## Mo impurity at the coincidence-matched Cu(111)/Ta(110) (bcc) heterointerface, 0.78 nm² of interface per solute atom, supercell with 14:10 surface cells, rotation angle 10.2°, in-plane strains in Ta of 3.1% and -2.7%
r2SCAN meta-GGA results
remark: not checked against measurements; an idealized interface, with no sites tried inside the Ta
segregation energy from a substitutional site in bulk Cu (negative if bound) (most stable site): -1.19 eV

## Bi at the Σ13 (320)[001] symmetric tilt grain boundary in fcc Cu, substituting on the most compressed Cu site, one solute atom per 0.69 nm²
r2SCAN meta-GGA results
remark: this method missed its lab check
segregation energy from a substitutional site in bulk Cu (negative if bound): -0.31 eV

## Be at the Cu(111)/TiN(111) coincidence interface with N-terminated TiN, most stable interstitial site, 0.66 nm² per solute atom, 4:3 coincidence of surface unit cells, 30° in-plane rotation, strain in TiN of -2.4% and -2.4%
r2SCAN meta-GGA results
remark: not checked against measurements; an idealized interface, with no sites tried inside the TiN
segregation energy from a substitutional site in bulk Cu (negative if bound): -0.12 eV

## Rh at the coincidence boundary between Cu (111) and Ru (0001), 0.72 nm² of interface per solute atom, supercell with 13:12 surface cells, rotation angle 16.1°, in-plane strains in Ru of -2.7% and -2.7%
RPBE results
remark: not checked against measurements; an idealized interface, with no sites tried inside the Ru
segregation energy from a substitutional site in bulk Cu (negative if bound) (most stable site): -0.07 eV

## Zr at the coincidence boundary between Cu (111) and Ti (0001), 0.66 nm² of interface per solute atom, supercell with 4:3 surface cells, rotation angle 30°, in-plane strains in Ti of -0.6% and -0.6%
r2SCAN meta-GGA results
remark: not checked against measurements; an idealized interface, with no sites tried inside the Ti
segregation energy from a substitutional site in bulk Cu (negative if bound) (most stable site): -0.12 eV

## Al at the coincidence boundary between Cu (111) and W (110), 1.11 nm² of interface per solute atom, supercell with 10:8 surface cells, rotation angle 5.3°, in-plane strains in W of -0.3% and -2.3%
DFT (PBEsol) results
remark: not checked against measurements; an idealized interface, with no sites tried inside the W
segregation energy from a substitutional site in bulk Cu (negative if bound) (most stable site): -0.13 eV

## F at the coincidence heterointerface formed by Ta-terminated trigonal Ta2N(0001) and Cu(111), areal solute density 1/0.72 nm⁻², commensurate 13:9 surface cells, θ = 13.9°, ε(Ta2N) = -1.2%, -1.2%
r2SCAN meta-GGA results
remark: not checked against measurements; an idealized interface, with no sites tried inside the Ta2N
segregation energy from a substitutional site in bulk Cu (negative if bound) (most stable site): -1.18 eV

## P at the Cu(111)/Ta-terminated rock-salt TaN(111) coincidence interface, on the highest-compression Cu site, 1 solute per 0.72 nm², 13:9 surface-cell ratio, 13.9° in-plane rotation, TaN under -2.3% and -2.3% strain
r2SCAN meta-GGA results
remark: not checked against measurements; an idealized interface, with no sites tried inside the TaN; the partner has distorted
segregation energy from a substitutional site in bulk Cu (negative if bound): -1.15 eV

## Au at the coincidence interface of Cu(111) with Si-terminated 3C-SiC(111), substituting on the most compressed Cu site, one solute atom per 0.72 nm², matched at 13:9 surface cells, rotated by 13.9°, SiC strained by -1.4% and -1.4%
r2SCAN meta-GGA results
remark: not checked against measurements; an idealized interface, with no sites tried inside the SiC
segregation energy from a substitutional site in bulk Cu (negative if bound): -0.02 eV

## Mg at the coincidence boundary between Cu (111) and hexagonal wurtzite AlN (000-1) terminated by N, areal solute density 1/0.72 nm⁻², commensurate 13:9 surface cells, θ = 13.9°, ε(AlN) = -2.2%, -2.2%
RPBE results
remark: not checked against measurements; an idealized interface, with no sites tried inside the AlN; the cell's two interfaces act on each other across the thin layer
segregation energy from a substitutional site in bulk Cu (negative if bound) (most stable site): -1.58 eV

## In at the coincidence interface of Cu(111) with two sheets of graphene, one solute atom per 0.66 nm², matched at 12:13 surface cells, rotated by 16.1°, graphene strained by -1.5% and -1.5%
r2SCAN+rVV10 results
remark: not checked against measurements; an idealized interface, with no sites tried inside the graphene
segregation energy from a substitutional site in bulk Cu (negative if bound) (most stable site): -0.96 eV